Calculated properties

AuNiS$_{2}$ in R$\bar{3}$m was studied in DFT (r2SCAN), where its bulk modulus K equals 95 GPa. Within r2SCAN+U+rVV10, Y2BiNiO6 in P1 is found to have a calculated minimum direct band gap of 1.56 eV. Within DFT (r2SCAN), Sr3WP4 in C2/m is found to have a D$_{calc}$ of 4.36 g cm⁻³, a cohesive energy of the solid of 4.12 eV per atom and a total DOS at the Fermi energy of 0.223 per eV per atom. VAs2O6 in P-31m was studied in the spin-polarised Bethe-Salpeter equation (on G0W0's levels from HSE06), where its lowest d–d excitation energy from the Bethe–Salpeter equation equals 1.02 eV. ZrNH in P$\bar{6}$2m was studied in the relaxation of a second structure type (r2SCAN), where its ΔE$_{g}$ (DFT, original → ZrBeSi-type structure) equals 0.11 eV and its change in volume ΔV/V$_{0}$ upon adopting the ZrBeSi prototype structure equals -2.8 %. Within r2SCANh, Al$_{6}$MgP$_{4}$Te$_{4}$ in F$\bar{4}$3m is found to have a net magnetization of 0.00 μB/atom. ZnLaSiSb in Imm2 was studied in r2SCAN+rVV10, where its calculated energy gap equals 0.00 eV. Within r2SCAN+rVV10, BeMgS$_{2}$ in Pmn2$_{1}$ is found to have a mean atomic volume of 16.2 A^3/atom. Within DFT (r2SCAN), the BiSc$_{2}$Te (230) surface in Pbcm is found to have a surface energy per unit area of 0.82 J/m2. Within r2SCAN+rVV10, the (001) surface plane of V$_3$Tc$_3$MnRu in P4mm, tetragonal is found to have a surface energy per unit area of 2.57 J/m2. Within r2SCAN+rVV10, BiNi$_{2}$Mn in P2$_{1}$/m is found to have a mean atomic volume of 16.3 A^3/atom. TiAgLa$_{2}$O$_{6}$ in P2$_{1}$/c was studied in hybrid DFT (HSE06), where its maximum local magnetic moment equals 0.41 Bohr magnetons and its magnetisation μ$_{0M}$ equals 0.00 T. AuRuO2 in Pmn21 was studied in DFT (r2SCAN), where its D$_{calc}$ equals 10.95 g cm⁻³, its energy above the convex hull of competing phases equals 61 meV/atom, its cohesive energy of the solid equals 4.68 eV per atom and its total DOS at the Fermi energy equals 0.37 per eV per atom. GaMnLi$_{2}$N$_{4}$ in I$\bar{4}$ was studied in r2SCANh, where its calculated energy gap equals 0.82 eV. Within DFT (r2SCAN), Fe$_{4}$CaC$_{3}$ in P4/mmm is found to have a D$_{calc}$ of 5.54 g cm⁻³, an energy above the convex hull of competing phases of 305 meV/atom, a cohesive energy of the solid of 5.23 eV per atom and a total DOS at the Fermi energy of 0.37 per eV per atom. Within hybrid DFT (HSE06), K2CuO2 in Immm is found to have a mean atomic volume of 15.5 A^3/atom.